Ba6OP3 (space group Cmc21) by r2SCAN+rVV10 => crystal density 4.29 g/cm^3, decomposition energy ΔE_d (compound minus competing phases) 58 meV per atom, atomisation energy per atom 4.15 eV atom⁻¹, density of states at the Fermi level 0.24 per eV per atom
Er2FeGa8 (space group P4/mmm) by r2SCAN meta-GGA (remark: 4f moments left out) => net spin moment 0.00 μB per atom
YPd2B2C (yttrium palladium borocarbide) (space group I4/mmm) by r2SCAN meta-GGA => crystal density 7.33 g/cm^3, decomposition energy ΔE_d (compound minus competing phases) 63 meV per atom, atomisation energy per atom 5.93 eV atom⁻¹, density of states at the Fermi level 0.47 per eV per atom
Li2SiTe4Zn (space group I-4) by r2SCAN+rVV10 => net spin moment 0.00 μB per atom
Ge3SnZr2 (space group Pmma) by the Boltzmann equation for a metal (r2SCAN, scaled by Ziman's formula, with PBEsol's spin-orbit correction) => phonon-limited resistivity at 77 K from the Ziman formula (r2SCAN, including any spin-orbit correction) 6.35 micro-ohm cm
CuTeY2 (space group Cmcm) by r2SCAN meta-GGA (remark: without scattering by electrons; metallic, and in good metals electrons carry most of the heat; the lattice part leaves out scattering by electrons, so may be too high) => κ_L along a at room temperature (BTE, r2SCAN) 3.19 W m⁻¹ K⁻¹, κ_L along b at room temperature (r2SCAN, phonon BTE) 1.46 W m⁻¹ K⁻¹, lattice contribution to the c-axis thermal conductivity at room temperature from Boltzmann transport theory at the r2SCAN level 4.01 W m⁻¹ K⁻¹, mean κ_lat at room temperature with no phonon–isotope scattering (r2SCAN phonon BTE) 2.91 W m⁻¹ K⁻¹, largest eigenvalue of κ_lat (r2SCAN, phonon BTE, T = 300 K) 4.01 W m⁻¹ K⁻¹
GeSc2Se (space group I41/amd), temperature: 300, grain: 20 by HSE06 hybrid DFT => 4ph share of the total scattering rate of heat-carrying phonons at room temperature (HSE06 phonon BTE) 9.6 %, Λ at κ_cum/κ_L = 0.5 (HSE06 phonon BTE, 300 K) 31.4 nm
BiMgRh (space group F-43m) by r2SCAN+rVV10 => B_0 95 GPa
In2NZr4 (space group I41/amd) by DFT (PBEsol) => net spin moment 0.00 μB per atom
Ga2MnTi (space group P4/mmm) by r2SCAN+DMFT at 600 K with a fixed double counting => paramagnetic PF (DMFT, 600 K) 0.1 μW/(cm K²), electronic thermal conductivity at 600 K from DMFT 11.3 W m⁻¹ K⁻¹
Cd3SeS2 (space group Cc) by r2SCAN meta-GGA => crystal density 5.02 g/cm^3, decomposition energy ΔE_d (compound minus competing phases) 5 meV per atom, atomisation energy per atom 2.73 eV atom⁻¹
half-Heusler MgNiSb (space group F-43m), (1 1 0) surface, no spin by r2SCAN meta-GGA => workfunction 4.26 eV